Calculated properties

At the r²SCAN level, BaPtAs₂ in Cmcm, #63 shows a G of 29 GPa and an E of 77 GPa.
According to r²SCAN, SrCdO₂ in Pnma, #62 has a G of 50 GPa and an E of 129 GPa.
At the r²SCAN level, CaPt4Si2 in Pnma shows a G of 53 GPa and an E of 142 GPa.
At the r²SCAN level, V₂Ga₅ in P4/mbm, #127 shows a G of 85 GPa and an E of 201 GPa.
According to r²SCAN, La₄ON₃ in Cmmm, #65 has a G of 70 GPa and an E of 180 GPa.
At the r²SCAN level, TiTaCu in P4/nmm, #129 shows a G of 60 GPa and an E of 161 GPa.
According to r²SCAN+U, orthorhombic indium vanadate has a G of 45 GPa and an E of 115 GPa.
At the r²SCAN+rVV10 level, La₂SnAs in R3̄m, #166 shows a G of 25 GPa and an E of 67 GPa.
According to r²SCAN, lanthanum formate (La(HCO₂)₃) in R3m, #160 has a G of 28 GPa and an E of 74 GPa.
According to r²SCAN+rVV10, Zn₄Te₃Se in Pmm2, #25 has a G of 26 GPa and an E of 68 GPa.
At the r²SCAN+rVV10 level, KBaTa₂O₆ in Fm3̄m, #225 shows a G of 123 GPa and an E of 308 GPa.
At the r²SCAN+rVV10 level, Sr₄As₃ in Pbam, #55 shows a G of 25 GPa and an E of 61 GPa.
According to r²SCAN+rVV10, MgHf₃N₄ in Pm3̄m, #221 has a G of 195 GPa and an E of 469 GPa.
According to r²SCAN, Ba₃Ag₃Cd₂ in Cmcm, #63 has a G of 8 GPa and an E of 23 GPa.
At the r²SCAN+rVV10 level, stannite Cu₂HgGeS₄ shows a G of 28 GPa and an E of 76 GPa.
According to r²SCAN+U, Ag₂NiCrF₇ weberite has a G of 26 GPa and an E of 70 GPa.
At the r²SCAN level, Mn₆AlGe in Cmmm, #65 shows a G of 85 GPa and an E of 205 GPa.
According to r²SCAN+U+rVV10, NiGeTeO6 in P-31c has a G of 86 GPa and an E of 220 GPa.
According to r²SCAN+rVV10, Nd₂TeS₂ in P3̄m1, #164 has a G of 25 GPa and an E of 66 GPa.
According to GGA-PBEsol, cubic spinel zinc indate has a G of 60 GPa and an E of 160 GPa.
According to r²SCAN, ScNbGe in P4/nmm, #129 has a G of 44 GPa and an E of 117 GPa.
At the r²SCAN+U level, Sr₁₆Mn₈O₂₉ in P1, #1 shows a G of 68 GPa and an E of 171 GPa.
At the r²SCAN level, LaSbS in Pnma, #62 shows a G of 45 GPa and an E of 111 GPa.
According to r²SCAN+rVV10, SrCu₂Ga₃ in Cmcm, #63 has a G of 52 GPa and an E of 128 GPa.
According to r²SCAN, ZnBe2Te3 in Cc has a G of 36 GPa and an E of 88 GPa.
At the DFT-LDA level, Ta₂Te₃ in C2/m, #12 shows a G of 28 GPa and an E of 69 GPa.
According to r²SCAN, niobium metal (Nb) has a G of 24 GPa and an E of 70 GPa. Experiment gives it a shear modulus of 37.5 GPa (bcc) and a Young's modulus of 104 GPa (298 K, dynamic impact).
According to r²SCAN, La₂Pd₆Zn in P3̄m1, #164 has a G of 33 GPa and an E of 91 GPa.
According to r²SCAN, Hf₂Os₃Al in R3̄m, #166 has a G of 86 GPa and an E of 230 GPa.
According to r²SCAN, Nb₃AuZn in P2₁3, #198 has a G of 71 GPa and an E of 187 GPa.
According to r²SCAN, Ni₄Si in I4/m, #87 has a G of 71 GPa and an E of 193 GPa.
At the r²SCAN+rVV10 level, BaZnGe in P6₃/mmc, #194 shows a G of 34 GPa and an E of 83 GPa.